Computed values

* VCo2Cu (space group Fm-3m): DFT-r2SCAN magnetic moment 0.0 μB per atom
* HfFe6Be6 (space group C2/m): DFT-r2SCAN magnetic moment 0.9 μB per atom
* Li2BaAg2S3 (space group P-4m2): DFT-HSE06 magnetic moment 0.0 μB per atom
* Sb2Te3 (diantimony tritelluride) (space group Cmcm): r²SCAN+D4 magnetic moment 0.0 μB per atom
* GdSc2B6 (space group C2/m): DFT-r2SCAN magnetic moment 0.8 μB per atom
* CuCrO(PO4) (space group C2/c): r²SCAN+U magnetic moment 0.2 μB per atom
* Li3CdGe (space group R3m): r²SCAN+rVV10 magnetic moment 0.0 μB per atom
* FeCo3Ge2 (space group Immm): DFT-r2SCAN magnetic moment 1.2 μB per atom